First-principles data

According to PBE, LiCaAs (space group Pnma) has a density of 3.25 g/cm³, an energy above competing phases of -112 meV/atom and a cohesive energy of 3.23 eV/atom.
According to r2SCAN, Ni2ZrSnS6 (space group R3, no. 146) has a density of 4.54 g/cm³, an energy above competing phases of 89 meV/atom and a cohesive energy of 4.39 eV/atom.
At the r2SCAN+D4 level, AsBrCl4 (space group Pmmn, no. 59) shows a density of 2.80 g/cm³ and an energy above competing phases of 86 meV/atom.
According to r2SCAN, TiFeGe (space group P-62m) has a density of 6.93 g/cm³, an energy above competing phases of 17 meV/atom, a cohesive energy of 4.91 eV/atom and a states at Fermi level of 0.51 per eV per atom.
At the r2SCAN level, LiTlMgTe2 (space group Pmm2, no. 25) shows a density of 5.32 g/cm³ and a cohesive energy of 2.84 eV/atom.
According to PBE, ZnNi2O4 (space group I4_1/amd, no. 141) has a density of 5.78 g/cm³, an energy above competing phases of -6 meV/atom, a cohesive energy of 4.27 eV/atom and a states at Fermi level of 0.43 per eV per atom.
Measurements on VSbO4 (P42/mnm) find a density of 5980 kg/m³. At the PBE+U level, vanadium antimonate (space group I4_1md, no. 109) shows a density of 5.73 g/cm³.
At the r2SCAN level, Ca2Fe(CN)6 (space group P-31m, no. 162) shows a density of 2.07 g/cm³, an energy above competing phases of 140 meV/atom and a cohesive energy of 5.98 eV/atom.